[r²SCAN] LiTiRuGe in F-43m, cubic: largest local moment = 0.42 Bohr magnetons, μ_0M_s = 0.15 T, abs(P(E_F)) = 24 %, energy gain of the FM state over the most stable alternative spin configuration = 14 meV per magnetic atom
[G0W0 with spin-orbit coupling] MgIn2SnP4 in P-42m, tetragonal: calculated band-gap energy = 1.58 eV
[r²SCAN] CuIn2Ge2P5 in C2, monoclinic: mean atomic volume = 21.6 Å³/atom
[r2SCAN+rVV10] LiNbI2Cl6 in P2/m, monoclinic: formation energy per atom = -1.31 eV/atom
[r²SCAN] KHCO3 in P1: crystallographic density D_x = 2.14 g/cm³, energy of cohesion = 4.83 eV/atom
[r2SCAN+rVV10, averaged at 300 K] InTe in P63/mmc, hexagonal: direction-averaged hole mass = 0.26 m_e; vs measured: InTe (tetragonal, I4/mcm): hole mass = 0.26 m_e
[r2SCAN+rVV10] Na2ZnSnSe4 in C2: mean atomic volume = 26.3 Å³/atom
[r2SCAN+rVV10] Bi4SnTe7 in P-3m1, trigonal: total magnetic moment per atom = 0.00 μB/atom